LaNiSnH2 (space group P6_3/mmc), (11-24) slab, no spin by r2SCAN -> E_vac − E_F 3.68 eV
Zn2Ga4Cr3Te12 (space group C2/m), (001) slab by r²SCAN+rVV10 -> E_vac − E_F 4.50 eV
Hf2Pt2SnGe (space group Pmn2_1), (120) slab by r²SCAN+rVV10 -> E_vac − E_F 4.55 eV
TaNi2SbTe2 (space group P2_1/m), (10-1) slab, no spin by r²SCAN+rVV10 -> E_vac − E_F 4.68 eV